First-principles data

harmonic transition-state theory on r2SCAN+rVV10//rev-vdW-DF2 predicts that SiCl4* → SiCl3* + Cl* on the Si-terminated tetragonal MoSi2(112) surface with 8.1 CO/nm² preadsorbed (1.24 nm² surface supercell) (remark: the same calculation in rev-vdW-DF2 missed its lab check on clean surfaces' barriers; the layer has a lower arrangement that the search missed; the surface itself rearranges; counts from the reactant's rearranged layer; the top may be too high, as its layer is in a higher form than the reactant's; may include a further rebuilding of the surface; may be too fast, as any rise to the separated fragments isn't counted) has a log10 of the reactive sticking coefficient at 300 °C, neglecting site blocking by the layer of -11.4.
r²SCAN gives cleavage along the (111) plane of cubic Cu3Au (space group Pm-3m) (AuCu₃-type structure, d = 2.16 Å at the cleavage plane, both halves Cu+Au-terminated) (remark: not checked against measurements) a work of cleavage into two relaxed (1×1) surfaces of 2.63 J/m², a rigid decohesion energy (sum over both surfaces, no relaxation) of 2.67 J/m², a maximum traction under rigid separation of 19.2 GPa, an opening δ at σ_max of 0.49 Å and an ideal work of separation per severed bond (no relaxation) of 0.34 eV.
optB88-vdW//rev-vdW-DF2 predicts that the reaction AlH3(N(CH3)3)* → AlH2(N(CH3)3)* + H* on Ir(111) precovered with 1.9 hfac per nm² (1.61 nm² cell, hfac: hexafluoroacetylacetonate) (remark: the same calculation in rev-vdW-DF2 missed its lab check on clean surfaces' barriers; it may split as it lands) has an ETS − EIS, with the adsorbed reactant as initial state of 0.18 eV.
ωB97X-D3(BJ) gives the gas-phase ligand exchange HfH2F2 + SiH4 → HfH3F + SiH3F a d(Hf–H) of the new bond in the first product of 1.85 Å, a MBO(Hf–H) for the new bond in the first product of 0.96, a Hirshfeld charge of Hf in the first product of 0.81 e, a new Si–F bond length in the second product of 1.61 Å, a Mayer bond order between the newly bonded Si and F atoms in the second product of 1.06 and a charge on the silicon centre in the second product by Hirshfeld partitioning of 0.43 e.
DD-PBE0 on HSE06 geometries predicts that Al_Ga-Li_Ga in gallium mononitride (charge -1, spin 1/2, about C1 symmetry, nucleus: Al with 4 N at 1.83 to 1.92 Å, part of the defect, 3.87 Å from the atom with the most spin) has an aluminum-27 nuclear quadrupole coupling eQV_zz/h of -6.25 MHz and a ∫(ρ↑ − ρ↓) dV over the atom's Voronoi cell of -0.001 electrons.
B3LYP-D4/C-PCM predicts that the intermediate of the aqueous GeH2(SiH3)-SiH3 + OH⁻ reaction (Ge–Si cleavage, SiGe cluster model) (1 further explicit water, etchant at 1 mol/L, direct path with no adduct; at this point: with the bond broken and a new group on the center) has a Ge–Si distance to the leaving group of 4.077 Å, a Ge–O bond distance (new bond) of 1.835 Å and a ∠(new ligand–central atom–leaving group) of 53 °.
DD-PBE0 on HSE06 geometries predicts that Sc on Al's site next to Si on Al's site in wurtzite AlN (space group P63mc) (charge 0, spin 1/2, about C1 symmetry, nucleus: Al with 4 N at 1.87 to 1.90 Å, 5.32 Å from the atom with the most spin) (remark: the sign means little, as η is near 1) has an aluminum-27 nuclear quadrupole coupling eQV_zz/h of 2.08 MHz.
RPBE//r2SCAN+rVV10 gives the etch step (*Si)SiF3 + Cl(g) → *Si• + SiClF3(g) (Cl• breaking the last Si-Si back bond; once the site has reacted with 2 F2) on Si(100)-(2×1), with one F on each dimer atom (1.18 nm² cell) (remark: not checked against measurements; its electronic state is in doubt) a ΔE_des of the gaseous product of -0.28 eV.